Within GGA-PBEsol, a (100) slab of TlGaSe₂ (thallium gallium selenide) (I4/mcm) (15.9 Å film) is found to have a specific surface energy of 0.20 J m-2.